{"formula": "ScNbO2", "sg": "P21/m", "case": "(001) facet", "xc": "DFT (r2SCAN)", "r2SCAN molecular adsorption energy of H2 [eV]": -0.72}
{"formula": "Ni3Sn", "sg": "P63/mmc", "case": "(11-20) surface, no spin", "xc": "DFT (r2SCAN)", "work function φ [eV]": 4.26}
{"formula": "AgIn2SbTe2", "sg": "I-4m2", "xc": "r2SCAN+rVV10", "volume per atom [Å3/atom]": 34.0}
{"formula": "SrIr2Ge2", "sg": "I4/mmm", "case": "(103) facet", "xc": "DFT (PBEsol)", "work function φ [eV]": 4.02}
{"formula": "NbMo", "sg": "Cmmm", "xc": "DFT (r2SCAN)", "elongation of the equilibrium crystal habit": 1.01, "particle flatness (Wulff model)": 1.02, "Wulff-averaged surface energy [J/m2]": 2.81, "5 nm particle formation energy [eV atom⁻¹]": 0.282, "equilibrium morphology sphericity": 0.97}
{"formula": "Ag2BeGeSe4", "sg": "I-4", "xc": "DFT (r2SCAN)", "volume per atom [Å3/atom]": 23.0}
{"formula": "La3BeAlS7", "sg": "P63", "xc": "DFT (r2SCAN)", "ΔH_f [eV atom⁻¹]": -2.00}
{"formula": "Heusler ScPd2Sn", "sg": "Fm-3m", "xc": "DFT (r2SCAN)", "surface energy γ of the lowest-energy face in its most stable termination [J/m2]": 1.07}
{"formula": "CdSiAsP", "sg": "Cc", "xc": "r2SCAN+D4", "crystal density [g/cm^3]": 4.59, "decomposition energy ΔE_d (compound minus competing phases) [meV per atom]": 3}
{"formula": "Cu4Al3Sb(SO4)8", "sg": "C2/m", "case": "(20-1) facet", "xc": "DFT (r2SCAN)", "ionization potential (IP) [eV]": 5.21}
{"formula": "kingstonite (Rh3S4)", "xc": "DFT (r2SCAN)", "magnetic moment [μ_B/atom]": 0.00}
{"formula": "Hg11Cd12FeO24", "sg": "C2/m", "xc": "r2SCANh", "volume per atom [Å3/atom]": 15.4}
{"formula": "SmPd3S4", "sg": "Pm-3n", "xc": "hybrid DFT (HSE06)", "remark": "4f levels left out", "calculated band gap E_g [eV]": 0.00}
{"formula": "MnZn15", "sg": "P-6m2", "xc": "DFT (r2SCAN)", "magnetic moment [μ_B/atom]": 0.21}
{"formula": "Ag2HgSnTeS3", "sg": "Cm", "xc": "HSE06 with spin-orbit coupling where it matters, averaged at 300 K, over all directions", "average hole effective mass (HSE06) [m₀]": 0.67}
{"formula": "A15 Nb3Sb", "case": "(110) facet", "xc": "DFT (r2SCAN)", "E_surf [J/m2]": 2.07}
{"formula": "AsIO5", "sg": "Cc", "xc": "DFT (r2SCAN)", "crystal density [g/cm^3]": 4.40, "decomposition energy ΔE_d (compound minus competing phases) [meV per atom]": 49, "cohesive energy of the solid [eV atom⁻¹]": 3.28}
{"formula": "DyTl", "sg": "Pm-3m", "xc": "DFT (r2SCAN)", "ΔH_f [eV atom⁻¹]": -0.45}
{"formula": "HfZr5N3", "sg": "Cmmm", "xc": "DFT (r2SCAN)", "ΔH_f [eV atom⁻¹]": -1.38}
{"formula": "tetragonal calcium titanate perovskite", "case": "(112) facet", "xc": "DFT (r2SCAN)", "E_surf [J/m2]": 1.19}
{"formula": "RbSbSe2", "sg": "P-1", "xc": "DFT (r2SCAN)", "r2SCAN electronic dielectric constant": 5.81}
{"formula": "Pr2ZnAl", "sg": "P4/mmm", "xc": "DFT (r2SCAN)", "G [GPa]": 27, "E [GPa]": 70}
{"formula": "Rh2ZnSi", "sg": "Fm-3m", "case": "(110) surface, slab: large", "xc": "RPBE", "RPBE-calculated carbon adsorption energy ΔE_C* [eV]": 2.855}
{"formula": "Ag2GeS3", "sg": "Cmc21", "measured": "density = 4.828 g/cm³ (orthorhombic, calculated from lattice parameters, X-ray)", "xc": "DFT (r2SCAN)", "crystal density [g/cm^3]": 4.76, "decomposition energy ΔE_d (compound minus competing phases) [meV per atom]": 5, "cohesive energy of the solid [eV atom⁻¹]": 3.38}